{"compound": "orthorhombic La4 Ni1 Pd2 Pt1", "space_group": "Pmm2", "method": "HISS", "calculated band gap [eV]": 0.0}
{"compound": "orthorhombic Co1 Nb1 P1 (100)", "space_group": "Pnma", "system": "12.1 Å film", "method": "HSEsol", "calculated band gap [eV]": 0.0}
{"compound": "Ca2LaCu4Ga2", "space_group": "C2/m", "method": "PBEsol", "formation energy from the elements [eV per atom]": -0.3}
{"compound": "monoclinic ordered Hg0.5Zn0.5S0.25Te0.75 (010)", "space_group": "Cm", "system": "4.3 Å film", "method": "r2SCAN+D4", "surface energy σ [J m⁻²]": 0.2}